{"compound": "w-AlN", "system": "on the lattice of GaN", "experimental value": "unstrained AlN (wurtzite, P63mc): band gap 6.2 eV (298 K)", "method": "PBE0@PBE", "calculated minimum direct energy gap [eV]": 5.464}
{"compound": "Ca1 F4 Mg1", "space_group": "No. 36", "system": "at 4 GPa", "method": "HSE06@PBE", "calculated minimum direct energy gap [eV]": 9.130}
{"compound": "F1 In1 O1", "space_group": "No. 70", "method": "GGA-PBE", "calculated minimum direct energy gap [eV]": 1.398}
{"compound": "ordered Ge0.5Si2.5N4", "space_group": "No. 6", "method": "RPBE", "calculated minimum direct energy gap [eV]": 4.189}